quaternary Heusler VMnCoAl; SevenNet-0 (machine-learned potential); Hill shear modulus: 25.52 GPa; E_Hill: 72.91 GPa; C11: 226.3 GPa; C12: 142.8 GPa; C44: 18.15 GPa; Poisson's ratio from the Hill-averaged bulk and shear moduli: 0.429
B2NAs (No. 187); rev-vdW-DF2; cell volume per atom: 13.6 Å³/atom
ZrTiSi4 (F222), +1.6% biaxial strain in the (010) plane; GGA-PBEsol; density of states N(E) averaged over approximately EF ± 0.2 eV: 0.361 states/eV per atom; strain energy: 9.255 meV/atom; average in-plane stress (tensile positive): 6.286 GPa
lanthanum scandate (No. 156), at 4 GPa; AM05; CBM effective mass: 1.05 m₀
In2Ga2SiO8 (C2/m); GGA-PBE; harmonic mean of the directional hole effective masses: 3.972 m₀
Al2Zr2O7 (No. 12); LDA; harmonic mean of the directional hole effective masses: 1.627 m₀
GaAlO3 (No. 161), at 2.5 GPa; GGA-PBEsol; a: 4.872 Å; c-axis lattice parameter: 13.14 Å; ρ_calc: 5.337 g/cc; average nearest-neighbour interatomic distance: 1.878 Å; d_min(Ga–first shell): 1.909 Å; maximum distance from Ga to its first-shell neighbors: 2.084 Å
NbW2 (No. 139), -0.8% biaxial strain in the (001) plane; PET-MAD-S 1.6 (machine-learned potential); minimum optical phonon frequency ω_min at the Γ point (imaginary modes negative): 140.2 cm^-1
Cs2Pb2Br3Cl3 (No. 166), +2% biaxial strain in the (0001) plane; GGA-PBEsol; strain energy: 1.895 meV/atom; average in-plane stress (tensile positive): 0.442 GPa
wurtzite gallium nitride, +2.4% biaxial strain in the (11-20) plane, other dimensions held; GGA-PBEsol (remark: doubtful); average in-plane stress (tensile positive): 9.712 GPa
Ga2AlSb3 (No. 156); r²SCAN; cell volume per atom: 29.1 Å³/atom
BaAl2HfO6 (R32), at 4 GPa; GGA-PBE (remark: doubtful); mean distance d_avg of the 3 nearest atoms from the Hf site: 2.053 Å